Simulation summary

- PdKCsCl6 (P312): r2SCAN+rVV10 shifted to the HSE06 gap RI (long-wavelength limit) 1.81, electronic part of the relative permittivity (εel) 3.28, refractive index at a wavelength of 589 nm 1.92, Δn(λ → ∞) 0.002, birefringence value (Δn) at λ = 589 nm 0.005, V-number 8.1
- C7H15B10CoS2 (P-1): r2SCAN+rVV10 shifted to the HSE06 gap RI (long-wavelength limit) 1.91, electronic part of the relative permittivity (εel) 3.66, refractive index at a wavelength of 589 nm 2.01, Δn(λ → ∞) 0.156, birefringence value (Δn) at λ = 589 nm 0.243, threshold energy for direct absorption of 1 per micrometer 2.68 eV
- InCa2LiGe2 (Pnma): r2SCAN shifted to the HSE06 gap RI (long-wavelength limit) 4.25, electronic part of the relative permittivity (εel) 18.1, refractive index at a wavelength of 589 nm 5.20, Δn(λ → ∞) 0.384, birefringence value (Δn) at λ = 589 nm 0.973, threshold energy for direct absorption of 1 per micrometer 0.74 eV
- La3Si2O8Cl (C2/c): r2SCAN shifted to the HSE06 gap RI (long-wavelength limit) 1.81, electronic part of the relative permittivity (εel) 3.28, refractive index at a wavelength of 589 nm 1.83, Δn(λ → ∞) 0.026, birefringence value (Δn) at λ = 589 nm 0.027, V-number 58
- Cs2Cu3HfF12 (R-3m): r2SCAN shifted to the HSE06 gap RI (long-wavelength limit) 1.48, electronic part of the relative permittivity (εel) 2.18, refractive index at a wavelength of 589 nm 1.49, Δn(λ → ∞) 0.072, birefringence value (Δn) at λ = 589 nm 0.080, V-number 65
- DyPrRb2Te4 (P2/m): r2SCAN+rVV10 shifted to the HSE06 gap RI (long-wavelength limit) 2.49, electronic part of the relative permittivity (εel) 6.18, refractive index at a wavelength of 589 nm 2.82, Δn(λ → ∞) 0.169, birefringence value (Δn) at λ = 589 nm 0.322, threshold energy for direct absorption of 1 per micrometer 2.61 eV
- CdCrPuO6 (P-31c): r2SCAN shifted to the HSE06 gap RI (long-wavelength limit) 2.69, electronic part of the relative permittivity (εel) 7.24, refractive index at a wavelength of 589 nm 2.21, Δn(λ → ∞) 0.591, birefringence value (Δn) at λ = 589 nm 0.508, threshold energy for direct absorption of 1 per micrometer 1.69 eV
- K2NdAcTe4 (P2/m): r2SCAN+rVV10 shifted to the HSE06 gap RI (long-wavelength limit) 2.43, electronic part of the relative permittivity (εel) 5.90, refractive index at a wavelength of 589 nm 2.71, Δn(λ → ∞) 0.149, birefringence value (Δn) at λ = 589 nm 0.258, threshold energy for direct absorption of 1 per micrometer 2.67 eV